First-principles data

Task: estimate the r2SCAN+U result for Mn3W2O8 (C2/c).
Answer: shear modulus 34 GPa and E-modulus 93 GPa